When zinc blende GaN doped with 50% In on the cation sites (relaxed lattice parameters and positions (zero stress), one Ga24In24N48 SQS, no configurational averaging) is calculated with r²SCAN+rVV10 (remark: not checked against measurements), the a is 4.733 angstrom.

We ran DFT (PBEsol) on anatase TiO2 ((001) film strained 50% of the way to the lattice of SrVO3, space group I41/amd, the ideal anatase cell's axes a ≤ b) (remark: not checked against measurements) and found that its lattice constant a is 3.790 angstrom, its cell length b is 3.790 angstrom, its lattice parameter c is 9.475 angstrom and its formula unit volume Vfu is 34.03 Å^3.

We ran DFT-LDA on Ti-doped polar orthorhombic HfO2 (Pca2₁) with Ti on 12.5% of cation sites ((111) growth plane, -2% biaxial strain, disorder represented by a single quasi-random Hf28Ti4O64 supercell) (remark: not checked against measurements) and found that its a is 5.110 angstrom, its b-axis length is 4.901 angstrom and its lattice constant c is 4.934 angstrom.

When wurtzite AlN co-doped with Ca (12.5% of cation sites) and Ti (12.5% of cation sites) (relaxed lattice parameters and positions (zero stress), one Al36Ca6Ti6N48 SQS, no configurational averaging) is calculated with DFT (PBEsol) (remark: not checked against measurements), the a is 3.226 angstrom and the lattice constant c is 5.044 angstrom.